[rev-vdW-DF2] bilayer of PtSSe (Se-Pt-S from the bottom) on GaS sliding from AbbA BcA to AbbA CaB stacking, stacking written from the bottom layer up, anion sites capitalized, lattice mismatch fully accommodated by strain (remark: not checked against measurements; sensitive to the choice of valence shells): interlayer binding energy (in AbbA CaB stacking) = 16.99 meV/Å², sliding barrier (out of AbbA CaB stacking) = 18.83 meV per unit cell, sliding barrier per area (out of AbbA CaB stacking) = 1.665 meV/Å², sliding barrier (out of AbbA BcA stacking) = 11.92 meV per unit cell, peak interlayer shear stress (out of AbbA CaB stacking) = 378 MPa
[optB86b-vdW] a 4-layer stack of H-MoTe2 in AbA CaC BcB CbC stacking, sites lettered from the bottom, anions in capitals (remark: not checked against measurements; sensitive to the choice of valence shells): interlayer binding energy (per interface) = 25.30 meV/Å²